Computed values

At the DFT (PBEsol) level, CdGaSbS (R3m) (-2.4% biaxial strain in the (11-20) plane) shows an energy relative to the unstrained cell of 11.77 meV/atom and a mean in-plane stress, positive in tension of -2.618 GPa.

According to DFT (PBEsol), Ge2HfN4 (R3m) (remark: without LO-TO splitting) has a top optical phonon of 867 cm-1.

At the r2SCAN meta-GGA level, MgCa₂Sr₂Ba (I4̄m2, no. 119) shows an energy of formation of 0.0 eV/atom.

At the HSE06 hybrid DFT level, CoTi₂ (I4/mmm, no. 139) shows a net moment of 0.2 μB/atom.